Computed values

A substitutional fluorine impurity at the oxygen site (3-fold site) in ordered Hf₀.₇₅Ti₀.₂₅O₂ (space group P-43m) (1 in 16) was studied in TM (remark: doubtful: it includes the strain energy of another functional's geometry), where its ΔE_sub equals 0.83 eV. Within GGA-PBEsol, a substitutional lithium impurity at the aluminum site in PdAl₂ (space group Fm-3m) (1 in 32) (remark: doubtful) is found to have a ΔE_sub of 0.87 eV. Within LDA, the (11-20) surface of RbMoTeO6 (space group P312) (5.3 Å film) (remark: doubtful: the cell's symmetry or starting geometry may have kept it from a lower structure) is found to have an E_vac − EF of 5.34 eV. Ba₄LiCu₂AgAs₄ (space group Cm) was studied in PET-MAD-S 1.6 (machine-learned potential), where its formation enthalpy equals -0.91 eV per atom. Zr₄CrZn₃ (110) (space group P4/mmm) (6.9 Å film) was studied in r²SCAN (remark: doubtful), where its specific surface energy equals 1.62 J/m². A neutral nickel monovacancy in NiCu₄ (space group I4/mmm) (25-atom cell) was studied in r²SCAN (remark: doubtful: the cells may be in different spin or electronic states, so their differences needn't come from the stated change), where its M_tot per cell equals 1.006 Bohr magnetons. Within r2SCAN+SOC, SrZn2Ge2 (space group P4/nmm) is found to have a mean density of states in a window of roughly ±0.2 eV centred on EF of 0.218 states/eV per atom. Within r2SCAN+rVV10, a neutral native nickel interstitial in Rh₂NiAl₄ (space group R-3m) (28-atom cell) is found to have a mean density of states in a window of roughly ±0.4 eV centred on EF of 0.308 states/eV per atom.